formula	symmetry	case	functional	remark	result
wurtzite AlN	P63mc	Be on Al's site next to Ca on Al's site, in its lowest form at each charge	HSE06	the pair may not be bound; its two charges lie on unlike sites or axes; not checked against measurements	trap level Et − Ev (−/2−) 2.05 eV; pressure coefficient of the (-1/-2) charge transition level with respect to the valence band edge 10 meV/GPa; pressure coefficient of EC − ε(-1/-2) 34 meV/GPa
the aqueous cleavage of the Si-N bond of Si(OH)F2-NHSiH3 (a cluster model of silicon nitride) by F⁻ with NH4⁺	-	3 further explicit waters, etchant at 1 mol/L, its parts already together, associative path	LC-ωPBE-D3(BJ)/SMD//B3LYP-D4	this method missed its lab check; ωB97M-V's Si-N barriers are far below those from measured etch rates	activation free energy at 25 °C (largest rise from the reactants or any earlier minimum) 43.6 kJ mol⁻¹; log10(k_Eyring/s⁻¹) per bond at 25 °C with 1 mol/L pre-associated etchant 5.1
sinoite (Si2N2O)	-	N-F pair (N_O–F_O), charge +1, spin 1/2, about Cs symmetry, nucleus: Si with 3 N at 1.68 Å and 1 F at 1.78 Å, 3.17 Å from the atom with the most spin, mean of 2 alike	DD-PBE0 on HSE06 geometries	-	atomic spin population (Voronoi partitioning) 0.000 electrons
amorphous phase of In-Ga-Zn-O with 5:1:3 cation stoichiometry	-	O atom (of a hydroxyl; neighbours In at 2.25 Å (which has 3 O), In at 2.27 Å (6 O), In at 2.34 Å (6 O); H at 0.986 Å; 0.99 Å from the defect) at interstitial H (charge -1; as a hydroxyl; nearest metals In at 2.3 Å, Zn at 2.5 Å, In at 2.5 Å, In at 2.7 Å and Zn at 3.0 Å)	HSE06 on r2SCAN geometries	such values missed their lab check; a learned potential made the glass; metals trap two of the electrons, and in HSE06 such forms are almost never as stable as charge +1; includes a lasting rearrangement of the glass	¹⁷O quadrupolar coupling constant C_Q -4.07 MHz; EFG tensor asymmetry 0.14
aqueous [TeO(H3SiO4)2(OH)3]⁻	-	octahedral, singlet, ligand bound by 2 O, protonated at O ×6; ligand, in any protonation state: silicate	B3LYP-D4/C-PCM with no outer waters	-	shortest tellurium–ligand oxygen bond distance 1.984 Å; longest Te–O_L distance 1.999 Å; Te–O_oxo distance 1.878 Å; shortest bond distance r(Te–OH) 1.979 Å; max. tellurium–hydroxide bond length r(Te–OH) 1.991 Å
splitting of surface-bound COH into surface-bound CO and one hydrogen adatom on the silicon/titanium-terminated (131) face of C54 TiSi2 (a-axis shortest, c-axis longest)	-	-	harmonic transition-state theory on rev-vdW-DF2	this method missed its lab check on barriers	log10 of the forward rate constant in s⁻¹ at 200 °C 7.6; log10 of the forward rate constant in s⁻¹ at 300 °C 8.6; log10 of the forward rate constant in s⁻¹ at 400 °C 9.2; log10 of the reverse rate coefficient in s⁻¹ per surface site at 300 °C, for unit coverages of the reacting species -0.4
the reaction H2O* + O* → 2 OH* on Al/Cu-terminated η2-CuAl(001) (axes b < c < a)	-	-	optB88-vdW//rev-vdW-DF2	not checked against measurements	reaction energy with each species adsorbed separately -0.86 eV
α-cristobalite SiO2(101) with 4.9 single silanols per nm²	-	band of the Si-O stretch of OH bonded to Hf and Si (one mode per cell) at the reacting site after the step O-HfCl3* + O → O-HfOCl2* + Cl (earlier: HfCl4 binds at O-H and loses Cl as HCl), 1.6 nm² cell	r2SCAN+rVV10	not checked against measurements; the product may have lower forms	absolute IR intensity A per cell (E-field perpendicular to the surface) 51 km/mol
silicon-rich hydrogenated amorphous silicon nitride (SiN:H) with 13% H (modelled as Si52N56H16)	-	reaction Si-N + HBr → Si-Br + H-N of one molecule with one Si-N bond, at one 1.74 Å bond picked for a low transition state and for a low product, with the attacked Si bonded to 2 N and 2 Si, and the leaving N to 1 H and 2 Si at angles of 113° and 138° to the bond	r2SCAN on r2SCAN+rVV10 geometries	barely checked against measurements; the glass is a bond-switching model; probably about 0.2 eV too low, to judge by coupled cluster on molecules; the attacked bond doesn't fully break	E(TS) − E(free molecule) − E(empty glass) 0.29 eV; barrier height from the molecule's lowest-energy configuration adjacent to the bond 0.26 eV
Ge(110) surface with each topmost Ge atom bonded to one H atom	-	etch step (*Ge)(*GeH)Ge(OH)2 + H2O(g) → (*GeH)Ge(OH)3 + *GeH (H2O breaking the Ge-Ge back bond; once the site has reacted with 1 H2O), 1.36 nm² cell	transition-state theory on r2SCAN+rVV10	this method missed its lab check on barriers	decadic logarithm of the barrier-crossing frequency per vacant site in s⁻¹ from the gas at 1 Torr and 25 °C -8.1; decadic logarithm of the barrier-crossing frequency per vacant site in s⁻¹ from the gas at 1 Torr and 250 °C -3.4; decadic logarithm of the barrier-crossing frequency per vacant site in s⁻¹ from the gas at 1 Torr and 600 °C -0.7; log10 of the rate constant in s⁻¹ for reaction from the adsorbed state at 25 °C -5.1; log10 of the rate constant in s⁻¹ for reaction from the adsorbed state at 250 °C 2.6; log10 of the rate constant in s⁻¹ for reaction from the adsorbed state at 600 °C 6.8
gadolinium-doped HfO2 in the polar Pca2_1 phase, Gd on 6.25% of cation sites with compensating V_O on 1.56% of O sites	-	(001) film at -2% biaxial strain, one quasi-random Hf30Gd2O63 cell, uniform polarization reversal with the polar and spacer layers swapping roles	r2SCAN+rVV10	not checked against measurements	ferroelectric switching energy barrier 72.1 meV per formula unit; reaction energy of polarization switching, E_final − E_initial, without dopant rearrangement 25.4 meV per formula unit; ½ΔP on switching, c-axis component 55.3 μC/cm²
(100)-(2×1) Si0.5Ge0.5 with one F on each dimer atom	-	etch step H(g) → H (on its neighbour Si), with the surface's Ge-Si parted (the first reaction of H• near the Ge-Si back bond of (*Si)2GeF2; once the site has reacted with 1 F2), near the site: one Si atom starts bonded to Si at 2.35, Ge at 2.39, Ge at 2.39, Ge at 2.40 Å, 1.22 nm² cell	r2SCAN+rVV10	not checked against measurements; one random arrangement of the alloy	reaction energy with the separated reactants as the zero of energy -1.05 eV
reaction TiBr4* + H* → TiBr3* + HBr* on Al-terminated Al3Ti(110) precovered with 17.1 H per nm²	-	1.4 nm² cell	r2SCAN+rVV10//rev-vdW-DF2	the same calculation in rev-vdW-DF2 missed its lab check on clean surfaces' barriers; the barrier may be too high, as the path starts above the reactants' lowest state; the layer rearranges into a higher form than its reference, and a lower one may exist; the search may have missed a lower arrangement of the layer; it binds differently on the clean surface; the clean surface's value is doubtful	ΔETS relative to the clean surface (gas-phase reference for both) 2.15 eV
4H-SiC	P63mc, hexagonal	C-C pair (C_i–C_Si), 4H polytype, charge +1, spin 1/2, on the quasi-cubic site of Si, about Cs symmetry, nucleus: C with 4 Si at 1.88 to 1.89 Å, 4.24 Å from the atom with the most spin, mean of 2 alike	PBEsol on HSE06 geometries	-	isotropic ¹³C hyperfine coupling constant 10.9 MHz; axial component b of the carbon-13 hyperfine tensor (A∥ = a + 2b) 1.52 MHz; atomic spin population (Voronoi partitioning) 0.016 electrons
O vacancy with added S near the amorphous HfO2/amorphous In2O3 interface	-	0.0 Å into the amorphous HfO2 from interface 1	HSE06	one site in one model; shallow levels aren't counted; the defect moves or rebonds away from this site; includes a wider rearrangement of the stack; a more oxidized form may be more stable; its depth differs with its charge	stable charge state q at EF = EV (amorphous In2O3) 6 e; stable charge state with the Fermi level at the conduction band minimum of a-In2O3 0.00 e
SrF2(111) facet	-	top Sr atom (originally bonded to 7 F) carrying 2 CF3COO (the surface has 2 F fewer), 1.29 nm² cell	r2SCAN+rVV10	-	Bader charge of the Sr atom 1.71 e; Q_Bader(ligands, total) -1.75 e; distance the Sr atom is displaced outwards 0.01 Å; shortest bond length between the Sr atom and the surface 2.42 Å; number of remaining Sr–surface bonds 5